Al2 Co1 Mn1 O6 (space group No. 146) was studied in r2SCAN+U, where its maximum local magnetic moment equals 2.66 μ_B, its saturation magnetization equals 0.00 T and its energy change from FM to the most stable non-FM ordering equals -1 meV per magnetic atom. C5 Cr7 (space group No. 63) was studied in DFT-r2SCAN, where its maximum local magnetic moment equals 1.99 μ_B, its saturation magnetization equals 0.00 T and its spin polarization ratio at the Fermi energy (absolute value) equals 0.00 %. Within DFT-r2SCAN, Al1 Fe1 Ru2 Sc2 (space group No. 63) is found to have a maximum local magnetic moment of 2.58 μ_B, a saturation magnetization of 0.33 T, a spin polarization ratio at the Fermi energy (absolute value) of 5 % and an energy change from FM to the most stable non-FM ordering of 20 meV per magnetic atom. Within r2SCAN0, Au1 Ba24 O36 Zr5 (space group No. 1) (remark: the magnetic order is undecided) is found to have a maximum local magnetic moment of 0.87 μ_B and a saturation magnetization of 0.01 T.